Simulation summary

Crystal	Symmetry	System	Functional	Remark	Result
C2 Si1 Ti1	P63mc	-	PET-OMat-S (machine-learned potential)	-	Voigt–Reuss–Hill shear modulus 79.76 GPa; E_Hill 208.4 GPa; elastic stiffness coefficient c11 327.9 GPa; elastic stiffness coefficient c12 107.0 GPa; elastic stiffness coefficient c13 121.6 GPa; elastic stiffness coefficient c33 264.2 GPa
Hf4 Si6 Ta5 Zr1	P3	-	PET-OMat-S (machine-learned potential)	-	Voigt–Reuss–Hill shear modulus 75.60 GPa; E_Hill 195.2 GPa; elastic stiffness coefficient c11 286.2 GPa; elastic stiffness coefficient c12 124.2 GPa; elastic stiffness coefficient c13 78.48 GPa; elastic stiffness coefficient c33 271.2 GPa
Cd1 S3 Zn2	P63mc	-	DFT (PBEsol)	-	Voigt–Reuss–Hill shear modulus 26.27 GPa; E_Hill 70.10 GPa; elastic stiffness coefficient c11 103.9 GPa; elastic stiffness coefficient c12 53.21 GPa; elastic stiffness coefficient c13 46.73 GPa
O8 Ti3 Zr1	Cmmm	-	rigid-ion Morse (force field)	-	Voigt–Reuss–Hill shear modulus 129.7 GPa; E_Hill 328.4 GPa; ν_VRH 0.266; longitudinal sound speed in the polycrystalline material 9.462 km/s; transverse sound velocity v_t of the polycrystalline aggregate 5.340 km/s; θ_D^el 794.1 K
TaNbC2	Ama2	-	MACE-MPA-0 (machine-learned potential)	-	Voigt–Reuss–Hill shear modulus 86.18 GPa; E_Hill 236.9 GPa; highest Γ-point phonon frequency of the simulation cell 568.1 1/cm; total energy with respect to the P-6m2-ordered phase -9.064 meV per atom
Cr1 N4 Nb2 W1	Amm2	-	PET-OMat-S (machine-learned potential)	-	Voigt–Reuss–Hill shear modulus 178.9 GPa; E_Hill 450.6 GPa; ν_VRH 0.259; longitudinal sound speed in the polycrystalline material 7.545 km/s; transverse sound velocity v_t of the polycrystalline aggregate 4.301 km/s; θ_D^el 655.1 K
In2 Ni1 O4	Fd-3m	-	PET-OMat-S (machine-learned potential)	-	Voigt–Reuss–Hill shear modulus 26.74 GPa; E_Hill 75.32 GPa; elastic stiffness coefficient c11 143.8 GPa; elastic stiffness coefficient c12 133.2 GPa; elastic stiffness coefficient c44 65.75 GPa; ν_VRH 0.408
Co2 Mg1 O3	Cmc21	-	CHGNet 0.3.0 (machine-learned potential)	-	Voigt–Reuss–Hill shear modulus 23.03 GPa; E_Hill 63.88 GPa; ν_VRH 0.387; longitudinal sound speed in the polycrystalline material 5.397 km/s; transverse sound velocity v_t of the polycrystalline aggregate 2.318 km/s; θ_D^el 338.0 K
Ca1 Pb3	Pm-3m	lattice fixed to that of LaPb3	DFT (PBEsol)	-	Voigt–Reuss–Hill shear modulus 18.19 GPa; E_Hill 47.67 GPa; elastic stiffness coefficient c11 59.75 GPa; elastic stiffness coefficient c12 32.94 GPa; elastic stiffness coefficient c44 22.32 GPa; polarization-averaged intraband plasma energy 4.619 eV
Bi1 Cu1 Te2	P-4m2	-	SevenNet-0 (machine-learned potential)	-	Voigt–Reuss–Hill shear modulus 4.45 GPa; E_Hill 12.87 GPa; elastic stiffness coefficient c11 51.43 GPa; elastic stiffness coefficient c12 28.54 GPa; elastic stiffness coefficient c13 37.25 GPa; elastic stiffness coefficient c33 52.40 GPa
Ge1 Si1 W1 Zr1	Pmm2	-	PET-MAD-S 1.6 (machine-learned potential)	doubtful: it relaxed to a cell whose proportions differ from the given one's by over 8%	Voigt–Reuss–Hill shear modulus 60.54 GPa; E_Hill 160.5 GPa; ν_VRH 0.326; longitudinal sound speed in the polycrystalline material 5.053 km/s; transverse sound velocity v_t of the polycrystalline aggregate 2.567 km/s; θ_D^el 333.3 K
Hg1 Se1 Te5 Zn5	P3m1	-	PET-MAD-S 1.6 (machine-learned potential)	-	Voigt–Reuss–Hill shear modulus 22.19 GPa; E_Hill 57.45 GPa; elastic stiffness coefficient c11 75.65 GPa; elastic stiffness coefficient c12 32.65 GPa; elastic stiffness coefficient c13 26.84 GPa; elastic stiffness coefficient c33 96.22 GPa